Calculated properties

CuBeTe2 [R3m] by r²SCAN, from the Fermi surface → average unscreened plasma frequency 3.63 eV